Calculated properties

Task: estimate the r2SCAN meta-GGA result for an O atom (bonded to 1 In and 2 Ga; 2.94 Å from the defect) at an O vacancy holding one H (charge +1; as H on metal; the missing O was bonded to 1 In and 2 Ga; nearest metals Ga at 1.6 Å, In at 2.1 Å, Ga at 2.1 Å, In at 3.5 Å and Ga at 3.7 Å) in amorphous In-Ga-O with In:Ga = 1:1 (remark: not checked against measurements; a learned potential made the glass; without the cell's charged background, about 0.2 eV higher per unit of positive charge; with the core hole its sign may differ).
Answer: O 1s binding energy shift without final-state effects, relative to the O average in the defect-free film 0.35 eV and initial-state O 1s core-level shift (CLS) from the same atom's binding energy in the pristine structure -0.09 eV